{"formula": "m-HfO₂", "case": "Sc dopant on a Hf site, charge +1, spin 1, about C1 symmetry, nucleus: O with 3 Hf at 2.05 to 2.20 Å, 4.03 Å from the atom with the most spin", "xc": "r2SCAN on HSE06 geometries", "remark": "a lower, rearranged state exists; in a test radical the isotropic part was over 25% off the all-electron value", "¹⁷O isotropic hyperfine coupling constant [MHz]": -11.6, "electron–nuclear dipolar coupling constant T for ¹⁷O (A∥ = A_iso + 2T) [MHz]": -9.88}
{"formula": "monoclinic ZrO2", "sg": "P21/c", "case": "C on O's site next to Y on Zr's site, charge 0, spin 1/2, on the O site with 3 Zr at a mean 2.09 Å, about C1 symmetry, nucleus: O with 1 C at 1.44 Å and 3 Zr at 2.24 to 2.26 Å, 1.44 Å from the atom with the most spin", "xc": "r2SCAN on HSE06 geometries", "remark": "in a test radical the isotropic part was over 25% off the all-electron value", "¹⁷O isotropic hyperfine coupling constant [MHz]": -20.4, "electron–nuclear dipolar coupling constant T for ¹⁷O (A∥ = A_iso + 2T) [MHz]": -11.5}